Simulation summary

According to DFT (r2SCAN), a B-on-N antisite defect paired with Si on the B site in h-boron nitride (at the measured lattice, charge +1, atom: Si with 3 N at 1.70 to 1.92 Å and 1 B at 1.85 Å, part of the defect) has a net Bader charge on Si in the ground state of 2.78 e.

According to r2SCAN on r2SCAN+rVV10 geometries, a surface Si atom (bonded to 4 Co and 3 Si, and to Hf of the adsorbate; 1.5 Å below the adsorbate-free surface's top heavy atom) beside reacted HfI4 (split into HfI3 (on Co and Si) and I (on Co and Si)) on clean CoSi2(111) surface with Si–Co–Si trilayer termination (at a coverage of 0.91/nm²) (remark: other products may be lower) has a net Bader charge of the silicon atom in the ground state of 0.58 e and a Bader charge of Si with the core hole (hole charge included) of -0.47 e.

At the r2SCAN on r2SCAN+rVV10 geometries level, a surface Si atom (bonded to H and 2 Si, and to Ge of the adsorbate; 1.5 Å below the adsorbate-free surface's top heavy atom) beside reacted GeCl4 (split into Cl3Ge (on Si) and Cl (on Si)) on OH/H-terminated Si(100)-(2×1) (one of each per dimer, all OH on the same side of the dimer row) (at a coverage of 0.85/nm²) (remark: the surface is metastable, as it has a lower form; includes a rearrangement of the slab; other products may be lower) shows a net Bader charge of the silicon atom in the ground state of 0.75 e and a Bader charge of Si with the core hole (hole charge included) of -0.42 e.

At the DFT (r2SCAN) level, Ge on Y's site next to Si on Y's site in cubic Y2O3 (Ia-3) (charge -2, on the Y site with 6 O at 2.25 to 2.33 Å, atom: Si with 3 O at 1.65 to 1.70 Å and 1 Ge at 2.58 Å, part of the defect) shows a net Bader charge on Si in the ground state of 2.17 e.

According to r2SCAN on r2SCAN+rVV10 geometries, a surface Si atom (bonded to 3 O, and to O of the adsorbate; 1.9 Å below the adsorbate-free surface's top heavy atom) beside reacted CF3COOH (inserted into a surface Si-N bond) on amorphous Si2N2O with 1.7 NH2, 3.4 OH and 3.4 NH per nm² (coverage 0.85 per nm²) (remark: one small patch, and a learned potential made the glass; the surface is metastable, as it has a lower form; other products may be lower) has a net Bader charge of the silicon atom in the ground state of 3.21 e and a Bader charge of Si with the core hole (hole charge included) of 3.44 e.

According to DFT (r2SCAN), Hf on Si's site next to S on O's site in alpha-quartz SiO2 (P3221) (charge 0) has a net Bader charge of one silicon atom located 3.5 Å from the centre of the defect of 3.22 e, a net Bader charge of one oxygen atom located 3.5 Å from the centre of the defect of -1.61 e, a mean Bader charge per atom for 2 O atoms lying 3.8 Å from the defect center of -1.62 e, a net Bader charge of one silicon atom located 3.8 Å from the centre of the defect of 3.23 e, a net Bader charge of one silicon atom located 3.9 Å from the centre of the defect of 3.22 e and a mean Bader charge per atom for 2 O atoms lying 3.9 Å from the defect center of -1.62 e.

According to DFT (r2SCAN), (100) cleavage through a layer of substitutional Si on Ge sites in Ge (germanium) (Fd-3m) (Si in the uncleaved crystal, Si areal density 1.55 nm⁻², i.e. 1 per 4 primitive 2D cells, uncharged cell, interlayer spacing 1.42 Å at the cut) has a net Bader charge of silicon of 0.32 e, a closest Si-Ge contact of 2.418 Å and a dilation normal to the plane of the sheet of -0.08 Å.

At the r2SCAN on r2SCAN+rVV10 geometries level, a surface Si atom (bonded to Si and 2 Ge, and to Cl of the adsorbate; 0.7 Å below the adsorbate-free surface's top heavy atom) beside intact adsorbed ZrCl4 on clean Si0.5Ge0.5(100)-p(2×2) with buckled dimers (at a coverage of 0.82/nm²) (remark: one random arrangement of the alloy) shows a net Bader charge of the silicon atom in the ground state of 0.37 e and a Bader charge of Si with the core hole (hole charge included) of -0.38 e.

According to DFT (r2SCAN), interstitial Rh in 4H-SiC (P63mc) (4H polytype, charge -1, atom: Si with 4 C at 1.76 to 1.89 Å, 3.8 Å from the defect) has a net Bader charge on Si in the ground state of 2.79 e and a defect-induced change in the Bader charge on silicon of 0.06 e.

According to DFT (r2SCAN), Si on the Al site paired with an O vacancy defect in rhombohedral lanthanum aluminate (charge +1, atom: Si with 5 O at 1.81 to 1.83 Å, part of the defect) has a net Bader charge on Si in the ground state of 2.25 e.